[DFT-r2SCAN] monoclinic LaAuSe2 in C2/m, No. 12, -3% biaxial strain parallel to (001), zero out-of-plane strain (remark: without LO-TO splitting): highest optical phonon frequency at Γ = 251 1/cm
[PET-OMat-S (machine-learned potential)] hexagonal Pd2Au3In3 in P-62m, No. 189 (remark: without LO-TO splitting): highest optical phonon frequency at Γ = 177 1/cm